Computed values

[CHGNet 0.3.0 (machine-learned potential)] Sc2AlIn3N6 (P1, #1), ε_biax = -1.5% in the (010) plane: volume = 14 Å³/atom
[PET-MAD-S 1.6 (machine-learned potential)] Lu2ScCd9 (P-3m1, #164): volume = 22 Å³/atom